Computed values

* Y3NiIn2Al3 (space group #189): GGA-PBEsol heat of formation -0.58 eV atom⁻¹